Computed values

GaAlAsSb (space group No. 160), -1% uniaxial strain parallel to [0001] | PBEsol | lowest q = 0 optical phonon frequency ν_opt (minus sign if imaginary): 50.93 1/cm
Ta2Nb2CN3 (space group No. 139) | PET-OMAD-S (machine-learned potential) | lowest q = 0 optical phonon frequency ν_opt (minus sign if imaginary): -152.3 1/cm
Na4Mg2SeS3 (space group No. 42) | PBEsol | lowest q = 0 optical phonon frequency ν_opt (minus sign if imaginary): 96.94 1/cm | direction-averaged optical dielectric constant: 3.609 | long-wavelength index of refraction (isotropic average): 1.900
δ′-NbN (space group No. 194), +2.4% uniaxial strain parallel to [0001] | PET-MAD-S 1.6 (machine-learned potential) | lowest q = 0 optical phonon frequency ν_opt (minus sign if imaginary): 175.8 1/cm
PtNiSi (space group No. 216) | r2SCAN | lowest q = 0 optical phonon frequency ν_opt (minus sign if imaginary): 209.3 1/cm
NaFeAs (space group P4/nmm) | PET-OMat-S (machine-learned potential) | lowest q = 0 optical phonon frequency ν_opt (minus sign if imaginary): 123.5 1/cm
Ti3InN4 (space group No. 221) | PBEsol | lowest q = 0 optical phonon frequency ν_opt (minus sign if imaginary): 136.2 1/cm
ordered GaSe0.5S0.5 (space group No. 187), ε_biax = -1% in the (0001) plane | PET-OMat-S+D3(BJ) (machine-learned potential) | lowest q = 0 optical phonon frequency ν_opt (minus sign if imaginary): 20.98 1/cm
In2Ga3Sb5 (space group C2) | PBE | lowest q = 0 optical phonon frequency ν_opt (minus sign if imaginary): 53.38 1/cm
ordered AlP0.5As0.5 (space group No. 160) | PBEsol | lowest q = 0 optical phonon frequency ν_opt (minus sign if imaginary): 85.15 1/cm
ZrS2 (space group No. 164), ε_biax = -0.5% in the (0001) plane | PBE+D3(BJ) | lowest q = 0 optical phonon frequency ν_opt (minus sign if imaginary): 157.6 1/cm | direction-averaged optical dielectric constant: 10.32 [measured: unstrained ZrS2 (P-3m1): electronic permittivity = 9.23 (in the basal plane, infrared reflectivity)]
ordered Ta0.5Nb0.5C (space group No. 166) | PBEsol | lowest q = 0 optical phonon frequency ν_opt (minus sign if imaginary): 106.7 1/cm
K2LiFeF6 (space group No. 164) | PBE+U | lowest q = 0 optical phonon frequency ν_opt (minus sign if imaginary): -28.15 1/cm
L10 PdFe (space group No. 123) | CHGNet 0.3.0 (machine-learned potential) (remark: doubtful: it relaxed to a cell whose proportions differ from the given one's by over 8%) | lowest q = 0 optical phonon frequency ν_opt (minus sign if imaginary): 78.00 1/cm
Ti5Nb3 (space group No. 6) | SevenNet-0 (machine-learned potential) | lowest q = 0 optical phonon frequency ν_opt (minus sign if imaginary): -28.36 1/cm
In2GaAs3 (space group No. 156), ε_biax = +1.5% in the (0001) plane | PET-OMat-S+D3(BJ) (machine-learned potential) | lowest q = 0 optical phonon frequency ν_opt (minus sign if imaginary): 38.01 1/cm
AgP2BiS6, atomically thin sheet, constrained to the AgP2BiSe6 lattice | PBE (remark: doubtful: a control may not isolate what it is meant to, or may not be quite as described) | lowest q = 0 optical phonon frequency ν_opt (minus sign if imaginary): 36.55 1/cm
Li2PdO2 (space group No. 71), (100)-plane biaxial strain: +3%, cell clamped out of plane | PET-OMat-S (machine-learned potential) | lowest q = 0 optical phonon frequency ν_opt (minus sign if imaginary): 198.4 1/cm
ordered Mg0.5Hg0.5S (space group No. 160) | PBE+D3 | lowest q = 0 optical phonon frequency ν_opt (minus sign if imaginary): 49.49 1/cm
Sr2Zr2Se3Te3 (space group No. 38) | PET-OMat-S (machine-learned potential) | lowest q = 0 optical phonon frequency ν_opt (minus sign if imaginary): -47.56 1/cm
NaCl-type CsI, ε_biax = +3% in the (001) plane | LAK | lowest q = 0 optical phonon frequency ν_opt (minus sign if imaginary): 55.49 1/cm
TaMoIrAg (space group No. 25) | PBE | lowest q = 0 optical phonon frequency ν_opt (minus sign if imaginary): 76.69 1/cm
Hf2Ti2NbN5 (space group Cm) | MACE-MPA-0 (machine-learned potential) | lowest q = 0 optical phonon frequency ν_opt (minus sign if imaginary): 99.19 1/cm
Ta2Nb2WSi5 (space group No. 166) | PET-OMat-S (machine-learned potential) | lowest q = 0 optical phonon frequency ν_opt (minus sign if imaginary): 64.15 1/cm